Calculated properties

| crystal | symmetry | theory | birefringence | refractive index | experiment |
|---|---|---|---|---|---|
| titanium dioxide(B) | - | r²SCANh, of the electrons alone, at long wavelengths | 0.063 | 2.271 | TiO2 (anatase, I41/amd): refractive index = 2.5; TiO2 (phase not stated): size of the birefringence = 0.287 (single crystal) |
| orthorhombic perovskite sodium tantalate | Pnma, no. 62 | PBE0, of the electrons alone, at long wavelengths | 0.011 | 2.085 | - |
| double perovskite Ba2ErSbO6 | - | r²SCAN0, of the electrons alone, at long wavelengths | 0.000 | 1.908 | - |
| P2Te3O11 | P2_1/c, no. 14 | r²SCANh, of the electrons alone, at long wavelengths | 0.109 | 1.891 | - |
| YHfF7 (yttrium hafnium fluoride) | P2_1, no. 4 | r²SCAN0, of the electrons alone, at long wavelengths | 0.010 | 1.439 | - |
| Ag3PSe4 | Pmn2_1, no. 31 | r²SCAN, of the electrons alone, at long wavelengths | 0.054 | 2.863 | - |
| Li2CdGeO4 | Pmn21 | r²SCANh, of the electrons alone, at long wavelengths | 0.069 | 1.777 | - |
| Mg2Ge3O8 | C2/m | r²SCAN, of the electrons alone, at long wavelengths | 0.143 | 1.812 | - |
| perovskite calcium titanate | Pnma, no. 62 | PBE0, of the electrons alone, at long wavelengths | 0.006 | 2.229 | size of the birefringence = 0.002 (perovskite, orthorhombic, single crystal, at 589 nm), refractive index = 2.33 (orthorhombic, at 589 nm) |
| NaInSe2 | I-42d | r²SCAN, of the electrons alone, at long wavelengths | 0.002 | 2.216 | - |
| AgZn2GaSe4 (silver zinc gallium selenide) | I-42m, no. 121 | r²SCANh, of the electrons alone, at long wavelengths | 0.010 | 2.560 | - |
| MgBeSn2P4 (magnesium beryllium tin phosphide) | I-4, no. 82 | B3LYP, of the electrons alone, at long wavelengths | 0.019 | 2.972 | - |
| Lu2MgS4 (lutetium magnesium sulfide) | Fd-3m, no. 227 | r²SCAN0, of the electrons alone, at long wavelengths | 0.000 | 2.147 | - |
| WO3 | P21/c | r²SCANh, of the electrons alone, at long wavelengths | 0.255 | 2.224 | WO3 (amorphous): refractive index = 2.5 (film, at 500 nm, effective index, CVD at 200 C on Si(111), as-deposited, possibly off-stoichiometric, ellipsometry) |
| KLuO2 (potassium lutetium oxide) | R-3m, no. 166 | HSE06, of the electrons alone, at long wavelengths | 0.121 | 1.800 | - |
| SrBiO3 | P21/c | HSE06, of the electrons alone, at long wavelengths | 0.051 | 2.385 | - |
| InGa3O6 (indium gallium oxide) | Cm, no. 8 | r²SCANh, of the electrons alone, at long wavelengths | 0.057 | 1.919 | - |
| Ca3Mo2O7 (calcium molybdenum oxide) | Cmc2_1, no. 36 | PBEsol+U, on the structure from r²SCAN, of the electrons alone, at long wavelengths | 0.258 | 2.417 | - |
| Cu2ZnSiTeSe3 | P1, no. 1 | r²SCANh, of the electrons alone, at long wavelengths | 0.032 | 2.814 | - |
| RaSrDy4O8 (radium strontium dysprosium oxide) | Pmc2_1, no. 26 | PBE0, of the electrons alone, at long wavelengths | 0.039 | 1.947 | - |
| CaVO2 (calcium vanadium oxide) | R-3m, no. 166 | HSE06, on the structure from r²SCAN, of the electrons alone, at long wavelengths | 0.066 | 2.135 | - |
| kyawthuite (bismuth antimonate) | - | r²SCANh, of the electrons alone, at long wavelengths | 0.104 | 2.162 | - |
| CuMg2V2O8 (copper magnesium vanadium oxide) | P2_1/c, no. 14 | HSE06, on the structure from r²SCAN+U, of the electrons alone, at long wavelengths | 0.099 | 1.966 | - |
| La2SeS2 | P-3m1, no. 164 | r²SCAN, of the electrons alone, at long wavelengths | 0.030 | 2.515 | - |
| InVO4 | Cmcm | HSE06, of the electrons alone, at long wavelengths | 0.051 | 1.907 | - |
| CaMgF4 (calcium magnesium fluoride) | Cmc2_1, no. 36 | r²SCAN, of the electrons alone, at long wavelengths | 0.026 | 1.444 | - |
| thortveitite-type scandium pyrogermanate | C2/m, no. 12 | r²SCAN0, of the electrons alone, at long wavelengths | 0.037 | 1.796 | refractive index = 1.847 |
| potassium dititanate (K2Ti2O5) | C2/m, no. 12 | HSE06, of the electrons alone, at long wavelengths | 0.083 | 1.770 | - |
| NaNbO3 | R3c | r²SCANh, of the electrons alone, at long wavelengths | 0.082 | 2.115 | - |
| Cu2InBSe4 | I-4, no. 82 | r²SCANh, of the electrons alone, at long wavelengths | 0.016 | 2.853 | - |
| BaMg2Al2N4 (barium magnesium aluminum nitride) | Cm, no. 8 | r²SCANh, of the electrons alone, at long wavelengths | 0.064 | 2.226 | - |
| FeVMoO7 | P-1 | HSE06, on the structure from r²SCAN+U+rVV10, of the electrons alone, at long wavelengths | 0.145 | 2.018 | - |